DFT-r2SCAN run on magnesium-doped ZrO₂ in the polar Pca2_1 phase, Mg on 3.12% of cation sites with compensating V_O on 1.56% of O sites, uniform switching through the tetragonal structure, (111) film, ε_biax = -2%, one quasirandom Zr₃₁MgO₆₃ cell (remark: not checked against measurements; probably an upper bound) finished: switching barrier = 25.5 meV per formula unit
DFT-r2SCAN run on a-In–Ga–Zn–O with cation ratio In:Ga:Zn = 3:1:2, Zn atom (bonded to 4 O; 3.63 Å from the defect) at interstitial H (charge +1; as a hydroxyl; nearest metals Zn at 2.4 Å, In at 2.5 Å, Ga at 2.6 Å, Ga at 2.9 Å and In at 2.9 Å) (remark: such values missed their lab check; a learned potential made the glass; includes a lasting rearrangement of the glass) finished: quadrupole coupling C_Q of ⁶⁷Zn = 17.7 MHz, field-gradient asymmetry η = 0.32
CCSD(T)//ωB97X-D3(BJ) run on electron-attachment-induced cleavage of vapor-phase VCl₂ into neutral VCl and the atomic chlorine anion (remark: not checked against measurements) finished: thermochemical threshold energy at 0 K = 1.46 eV
r2SCAN-D4//ωB97X-D3(BJ) run on gas-phase dissociative ionization e⁻ + SeCl(NHMe) → Se(NHMe)⁺ + Cl + 2 e⁻ (remark: not checked against measurements) finished: thermochemical threshold energy at 0 K = 10.73 eV
r2SCAN with semicore states run on amorphous gallium zinc oxide with an atomic Ga:Zn ratio of 1:5, O atom (bonded to 5 Zn at 1.92 to 2.31 Å), quenched structure 2, no defects (remark: such values missed their lab check; a learned potential made the glass) finished: quadrupole coupling C_Q of ¹⁷O = -1.62 MHz
DFT-HSE06 run on monoclinic HfO2 (P21/c), interstitial Ta, net spin 0 μB at charge +5 and 1 μB at charge +4 (remark: the same atoms are lower as another defect; an unsure charge correction; such energies were too low in their lab check) finished: vertical emission energy if radiative (electron capture at charge +5) = 2.56 eV, vertical photoionization energy (electron release from charge +4) = 4.44 eV
DFT (LDA) run on P42/nmc Hf₀.₅Zr₀.₅O₂ containing 6.25 cation% Gd, 3.12 cation% Ce and compensating vacancies on 1.56% of O sites, zero stress, one Zr₁₅Hf₁₄Gd₂CeO₆₃ special quasirandom structure (SQS) (remark: the same calculation in r2SCAN+rVV10 missed its lab check) finished: mean static permittivity (at fixed strain) = 40.5, lowest principal static permittivity (at fixed strain) = 24.8, middle principal static permittivity (at fixed strain) = 40.1, highest principal static permittivity (at fixed strain) = 56.6
a collision-limit estimate on ωB97M-V//PBE0-D3(BJ) run on gas-phase reaction GaMe3 → GaMe2 + Me (remark: not checked against measurements) finished: log10 of an upper bound on the high-pressure rate constant in s⁻¹ (200 °C) = -16.8, log10 of an upper bound on the high-pressure rate constant in s⁻¹ (300 °C) = -10.7, log10 of an upper bound on the high-pressure rate constant in s⁻¹ (400 °C) = -6.4
ωB97M-V//ωB97X-D3(BJ) run on gas-phase dissociative electron attachment e⁻ + HfCl3(OPh) → HfCl2(OPh) + Cl⁻ (remark: not checked against measurements) finished: thermochemical threshold energy at 0 K = 1.71 eV
rev-vdW-DF2 run on transition state for diffusion of H into the Ru/Si-terminated CsCl-type RuSi(110) surface, H areal density 1.4 × 10¹⁴ cm⁻², lowest-energy subsurface site no deeper than 2.15 Å ↔ lowest-energy site at 2.15–4.3 Å depth finished: largest displacement of a host atom = 0.22 Å, strain energy of the host lattice = 0.47 eV
r2SCAN+rVV10 run on Si DB backed by three Si atoms near the Si(001)/SiO₂ interface, interface model 3, 0.8 Å into the Si from interface 2, total charge 0, reaction: Si• + H2 → Si-H + H (remark: one path at one site in one model; the end was held apart, and is no minimum; a doubtful saddle; no saddle lies above both ends; the same calculation in HSE06 missed its lab check) finished: reverse barrier = 0.00 eV
rev-vdW-DF2 run on lone silicon adatom on monolayer MoS₂ (remark: not checked against measurements; functionals disagree on its spin) finished: adsorption energy from the free atom (negative if bound) = -1.531 eV